Computed values

Calculations on the reaction O-Al(iBu)2* + NH3 → O-Al(iBu)(NH2)* + isobutane (co-reactant's ligand exchange; following O-H* + Al(iBu)3 → O-Al(iBu)2* + isobutane; the grafted Al is bonded to one O and one OH of the surface) on SiO₂(101) (α-cristobalite, 4.9 single silanols/nm²) (1.63 nm² surface cell) with r²SCAN+rVV10 yield a saddle-point distance R(Al···N) of the bond formed in the reaction of 1.96 Å, a saddle-point distance R(H···O) of the bond formed in the reaction of 1.73 Å, a saddle-point distance R(H···C) of the bond formed in the reaction of 1.33 Å, a saddle-point distance R(N···H) of the bond broken in the reaction of 1.05 Å, a saddle-point distance R(O···H) of the bond broken in the reaction of 1.33 Å and a saddle-point distance R(Al···C) of the bond broken in the reaction of 2.10 Å.